compound	case	functional	length of its Al-Al bond to the surface (before the kick) [Å]	mean Al-F bond length between it and the substrate before the kick [Å]	r(F–Al) of the bond to the substrate prior to the kick [Å]	initial Al-F bond length within the group [Å]	initial net Bader charge of the group [e]	q_Bader of the kicked Al (before the kick) [e]
initially adsorbate-free Al(110) slab with F added at an areal density of 13.3 nm⁻²	recoil ejection of AlF from the surface, whole-group outward normal kick of AlF (shared ligands counted), surface bonds 1 Al-Al + 5 Al-F + 1 F-Al, Al depth 2.37 Å below the highest atom, 0.90 nm² cell at 0 K	DFT (r2SCAN)	2.85	1.83	1.96	1.77	1.71	2.56